Simulation summary

Formula; Case; Functional; Remark; log10 of the uptake rate on oxidised TiN over that on SiO2 at 150 °C
TiN(111) with a full O layer on the sites of the next N layer and one third of the O terminated by H, versus amorphous SiO2 (4.1 OH/nm²); "initial uptake of HfCl4 after the inhibitor acetic acid (100 Pa; a full layer wherever it stays), precursor pressure at the surface 10 Pa"; transition-state theory on rev-vdW-DF2//r²SCAN+rVV10 (no better than guessing on published processes); "this method missed its lab check on sticking probabilities; first steps on ideal surfaces, not a film's selectivity; one patch of a glass that a learned potential made; the slab has a lower form; this approach missed its lab check on selectivity; uptake on SiO2 may be too low; uptake on oxidised TiN is rough"; 5.4